Simulation summary

[PET-MAD-S 1.6 (machine-learned potential)] PdCu5Zn6 [Cmmm, #65] (remark: without LO-TO splitting): maximum zone-center phonon frequency (no LO-TO splitting) = 217 1/cm
[DFT (r2SCAN)] Zr4CoNi [I422, #97], neutral Va_{Zr} defect, 24-atom cell: mean radial displacement of the defect's first coordination shell (positive outward) = -0.105 Å, max. displacement of host atoms = 1.445 Å